DFT results

When Bi1 Mg4 Sb3 Sr2 [Amm2] is calculated with HSE06, the average distance between Sb and its 4 nearest neighbours is 2.874 Å.
We ran r2SCAN on ordered In$_{0.25}$Ga$_{0.75}$Sb [Pm] and found that its average distance between Sb and its 4 nearest neighbours is 2.704 Å.
We ran r2SCAN on ordered In$_{0.2}$Al$_{0.8}$Sb$_{0.8}$P$_{0.2}$ [Cm] and found that its average distance between Sb and its 4 nearest neighbours is 2.698 Å and its average distance between P and its 4 nearest neighbours is 2.448 Å.